* pristine Ru(0001) compared with an amorphous Si3N4 surface carrying 4.3 NH2 and 4.3 NH groups per nm², initial uptake of bis(ethylcyclopentadienyl)ruthenium after the inhibitor C6H6 (100 Pa; a layer with a one-molecule gap in each cell wherever it stays), partial pressure of the precursor: 10 Pa: transition-state theory on optB88-vdW//r2SCAN+rVV10 (no better than guessing on published processes) (remark: r2SCAN+rVV10 missed its lab check on sticking probabilities; first steps on ideal surfaces, not a film's selectivity; one patch of a glass that a learned potential made; the slab has a lower form; this approach missed its lab check on selectivity; uptake on Ru(0001) is rough; uptake on Si3N4 is rough) log10[uptake rate on Ru(0001) / uptake rate on Si3N4] at 150 °C 17.3